Simulation summary

r2SCAN+rVV10 run on hydroxylated m-HfO2(-111) with terminal and bridging OH coverages of 2.3 and 2.3 nm⁻², O atom (in C4H11O3Si; bonded to C and Si, and to Hf of the surface; one of 2 alike) of the adsorbed product of the step O-Si(OEt)3* + H2O → O-Si(OH)(OEt)2* + EtOH (earlier: Si(OEt)4 binds at O-H and loses OEt as EtOH), areal coverage of 0.76 per square nanometer (remark: the product may have lower forms) finished: d(O–C) = 1.45 angstrom, d(O–Si) = 1.72 angstrom, d(O–Hf_surf) = 2.25 angstrom, Δz above the uppermost heavy atom of the adsorbate-free surface = 0.3 angstrom
r2SCAN+rVV10 run on α-cristobalite SiO2(101) slab with single (Q3) silanols at a coverage of 4.9 nm⁻², O atom (in C8H19HfN2O2; bonded to C and Hf; one of 2 alike) of the adsorbed product of the step O-Hf(NEtMe)3* + AcOH → O-Hf(NEtMe)2(OAc)* + HNEtMe (earlier: Hf(NEtMe)4 binds at O-H and loses NEtMe as HNEtMe), areal coverage of 0.61 per square nanometer (remark: the product may have lower forms) finished: d(O–C) = 1.26 angstrom, d(O–Hf) = 2.27 angstrom, Δz above the uppermost heavy atom of the adsorbate-free surface = 2.7 angstrom